| compound | symmetry | case | functional | remark | weakest principal silicon-29 hyperfine coupling [MHz] | ²⁹Si A-tensor principal component of second-largest magnitude [MHz] | largest-magnitude principal value of the ²⁹Si hyperfine tensor [MHz] |
|---|---|---|---|---|---|---|---|
| diamond cubic silicon | Fd-3m | gold-nitrogen pair (Au_Si–N_Si), charge -1, spin 1/2, about Cs symmetry, nucleus: Si with 3 Si at 2.31 to 2.34 Å and 1 Au at 2.36 Å, 2.36 Å from the atom with the most spin | hybrid DFT (HSE06) | rough, as it's sensitive to the k-mesh; the isotropic part lacks core polarization | 23.3 | 23.9 | 26.0 |